When interstitial H near the interface of SiO2 on relaxed Si0.25Ge0.75(001) (1.0 Å into the amorphous SiO2 from interface 2, bonded to 1 Ge + 1 Si at charge +1, bonded to 1 Si at charge -1) is calculated with HISS (remark: one site in one model; its depth differs with its charge; the same calculation in HSE06 missed its lab check), the effective electron correlation energy, U_eff, of the defect in charge state 0 is -0.08 eV.